Simulation summary

At the RPBE level, bulk diffusion of Mg in Ru (remark: the same calculation in r2SCAN missed its lab check) shows an E(substitutional Mg) − E(most stable Mg state there) of 0.00 eV and an energy of substitutional Mg paired with an Ru-site vacancy, relative to the lowest-energy Mg state there of 2.38 eV.